Formula & Case & Theory & Remark & Result \\
\hline
interstitial H defect near the a-SiO₂/β-Ga₂O₃ interface with (010) orientation & on the a-SiO₂ side, 0.6 Å from interface 2, bonds: 1 O at charge +1, 1 Ga at charge -1 & HISS & one site in one model; the same calculation in HSE06 missed its lab check & transition level above valence band of β-Ga2O3 (+1/-1) 4.68 eV \\
interstitial H defect near the a-Al₂O₃/β-Ga₂O₃ interface with (2̄01) orientation & 0.2 Å into the β-Ga2O3 from interface 1, bonded to 1 O at charge +1, bonded to 3 Al at charge -1 & HSE06 & one site in one model; one charge is only metastable; its depth differs with its charge; this method missed its lab check & transition level above valence band of β-Ga2O3 (+1/0) 6.15 eV; transition level below conduction band of β-Ga2O3 (+1/0) -1.95 eV; transition level above valence band of amorphous Al2O3 (+1/0) 5.47 eV; transition level below conduction band of amorphous Al2O3 (+1/0) -0.03 eV; transition level above valence band of β-Ga2O3 (+1/-1) 4.46 eV; transition level below conduction band of β-Ga2O3 (+1/-1) -0.27 eV \\